Simulation summary

Hf1 Nb1 Si2 (No. 71) by r2SCAN => density of electronic states g(E) within roughly 0.2 eV on either side of the Fermi level 0.378 states/eV per atom, avg. Fermi velocity v_F 6.525 10⁵ m/s